compound; space group; case; theory; remark; substitution energy [eV]
Y2MnPt3Si4; P-4m2; Mg atom occupying a Mn lattice site, 1-in-4 replacement; PBEsol; doubtful: the cells may be in different spin or electronic states, so their differences needn't come from the stated change; -0.30
YB4; P4/mbm; In atom occupying an Y lattice site, 1-in-8 replacement; r2SCAN; doubtful: it includes the strain energy of another functional's geometry; 5.53
beta-KP2SbSe6; -; Ca atom occupying a K lattice site, 1-in-4 replacement; r2SCAN; -; -0.37
CaNi2Cu4; I4/mmm; Au substituting for Ni, 1 in 8; HSE06; -; -0.80
TaV2 Laves phase; Fd-3m; Sb atom occupying a Ta lattice site, 1-in-8 replacement; HSE06; -; 0.05
cubic K3Bi; -; Sb atom occupying a Bi lattice site, 1-in-8 replacement; r2SCAN+D4; -; -0.16
Ag3Zn2Al6; R-3m; Ga atom occupying an Al lattice site (next to 9 Al and 3 Zn), 1-in-24 replacement; r2SCAN+D3(BJ)-ATM; doubtful: it includes the strain energy of another functional's geometry; 0.13
Sr2AuGa4Ge3; P-4m2; Cd atom occupying an Au lattice site, 1-in-4 replacement; HSE06; -; 0.85
HfNiAuAl; P-3m1; Ta substituting for Hf, 1 in 8; r2SCAN+SOC; -; 1.35
ScNi2Zn10; P-1; Co atom occupying a Ni lattice site, 1-in-4 replacement; PBEsol; -; 0.50
Ba3SiCl2; Immm; S atom occupying a Cl lattice site, 1-in-10 replacement; BEEF-vdW; doubtful: it includes the strain energy of another functional's geometry; 0.12
Cu2GeS2Se; Imm2; Mg substituting for Cu, 1 in 10; MACE-MPA-0 (machine-learned potential); -; -1.67
D022 NbAl3; I4/mmm; Ca atom occupying a Nb lattice site, 1-in-9 replacement; PBEsol; -; 2.16
YCu2Al3; P6/mmm; Ca atom occupying an Y lattice site, 1-in-6 replacement; PBEsol; -; 0.64
Pb7S3SeTe3; Cm; Li atom occupying a Pb lattice site (site 4 of 7), 1-in-21 replacement; PET-MAD-S 1.6 (machine-learned potential); -; -1.05
AgAlO2; Pna21; Nb atom occupying an Ag lattice site, 1-in-8 replacement; PBEsol; doubtful; 0.31